Computed values

- conversion of CH* + O* to OH* + C* on the Rh(100) slab: harmonic transition-state theory on optB88-vdW//rev-vdW-DF2 (remark: the same calculation in rev-vdW-DF2 missed its lab check on barriers) log10 of the forward rate constant in s⁻¹ (200 °C, per site at unit coverages) -5.0, log10 of the forward rate constant in s⁻¹ (300 °C, per site at unit coverages) -2.0, log10 of the forward rate constant in s⁻¹ (400 °C, per site at unit coverages) 0.2, log10 of the backward rate constant in s⁻¹ (300 °C, per site at unit coverages) -3.3
- amorphous indium gallium zinc oxide with an atomic ratio of In:Ga:Zn = 3:1:1, O atom (bonded to 1 In and 2 Ga; 3.45 Å from the defect) at an O vacancy (charge +2; the missing O was bonded to 2 In, 1 Ga and 1 Zn; nearest metals Zn at 2.3 Å, In at 2.5 Å, In at 2.7 Å, Ga at 2.9 Å and In at 3.1 Å): LAK on r2SCAN geometries (remark: such values missed their lab check; a learned potential made the glass) quadrupole coupling C_Q of ¹⁷O 5.18 MHz
- amorphous In-Zn oxide (In:Zn = 1:5), In atom (bonded to 6 O; 3.94 Å from the defect) at an O vacancy holding one H (charge -1; as H on metal; the missing O was bonded to 1 In and 3 Zn; nearest metals Zn at 1.9 Å, Zn at 2.0 Å, Zn at 2.1 Å, In at 2.6 Å and Zn at 3.1 Å): r2SCAN (remark: such values missed their lab check, which had only other elements; a learned potential made the glass; metals trap two of the electrons, and in HSE06 such forms are almost never as stable as charge +1) quadrupole coupling C_Q of ¹¹⁵In 203 MHz, field-gradient asymmetry η 0.69
- Ca/Si co-doped rocksalt Al0.75Sc0.25N with 2.08% Ca and 2.08% Si on the cation sites, zero pressure, one Al34Sc12SiCaN48 SQS: r2SCAN+rVV10 effective coordination number of Al 5.8, mean bond length of Al 2.059 Å, effective coordination number of Sc 5.9, mean bond length of Sc 2.156 Å, effective coordination number of Ca 5.9, mean bond length of Ca 2.223 Å
- clean Co(0001), ordered monolayer of the phosphonic acid C12H11O3P (R-PO(OH)2 → RPO3H* + ½ H2, R = biphenyl-4-yl), 3.81 molecules/nm², 2 per cell: rev-vdW-DF2 mean number of bonds to the surface 2.5 per molecule, mean bond length from the molecule's O to the surface's Co 2.09 Å
- α-cristobalite SiO2(101) with 4.9 single silanols per nm², O atom (in C5H12CuNO; bonded to C and Cu; accepting an H bond from O) of the adsorbed product of the step O-H* + Cu(dmap)2 → O-Cu(dmap)* + Hdmap (dmap = 1-dimethylamino-2-propoxo), coverage 0.61 per nm²: HSE06 ΔSCF on r2SCAN+rVV10 geometries (remark: not checked against measurements; the product may have lower forms) core-level O 1s binding-energy shift (relative to O bonded to 2 H in gaseous H2O) -2.88 eV
- monoclinic (P21/c) ZrO2 with Ca on 6.25% of the cation sites and Mo on 6.25% of the cation sites, stress-free, one quasi-random Zr28Ca2Mo2O64 cell: r2SCAN mean static permittivity (at fixed strain) 22.2, lowest principal static permittivity (at fixed strain) 17.7, middle principal static permittivity (at fixed strain) 23.8, highest principal static permittivity (at fixed strain) 25.2
- baddeleyite (ZrO2), Ge–La complex (Ge_Zr–La_Zr), charge 0, spin 1/2, about C1 symmetry, nucleus: Zr with 7 O at 2.06 to 2.21 Å, 2.18 Å from the atom with the most spin: r2SCAN on HSE06 geometries (remark: a lower, rearranged state exists; the isotropic part is numerically unsure by about 3 MHz; the isotropic part lacks core polarization; in a test radical the isotropic part was over 25% off the all-electron value) isotropic ⁹¹Zr hyperfine coupling a 6.10 MHz
- BH2 adsorbed on Ir(111) precovered with 2.5 Me-amd per nm², 1.61 nm² cell, Me-amd: N,N'-dimethylacetamidinate: optB88-vdW//rev-vdW-DF2 (remark: the same calculation in rev-vdW-DF2 missed its lab check on clean surfaces; the clean surface's cell may differ in width) change in adsorption energy from the clean surface (positive if weaker) 0.16 eV
- niobium nitride (Nb4N3) in #139, neutral Nb vacancy, energetically preferred site on the Nb sublattice, atom removed to a reservoir of elemental niobium: r2SCAN+rVV10 on rescaled r2SCAN geometries (remark: not checked against measurements) defect formation energy 1.87 eV
- Sn in place of one Si atom 2.3 Å below the Mo/Si-terminated tetragonal MoSi2(110) surface: BEEF-vdW on rescaled rev-vdW-DF2 geometries (remark: the same calculation in rev-vdW-DF2 missed its lab check on pure metals) substitution energy (Sn taken from solid α-Sn, Si returned to solid Si) 2.28 eV, segregation energy (from the like site 4.5 Å deep, negative if this site is favored) 0.08 eV
- reaction OH* → H* + O* on Al/Rh-terminated RhAl(110) precovered with 5.9 Al(CH3) per nm², supercell area of 1.01 nm²: r2SCAN+rVV10//rev-vdW-DF2 (remark: the same calculation in rev-vdW-DF2 missed its lab check on clean surfaces' barriers; an adsorbed state may be short-lived; the layer rearranges into a higher form than its reference, and a lower one may exist; only an estimate, as no saddle converged) reverse activation barrier from the separately adsorbed products 0.42 eV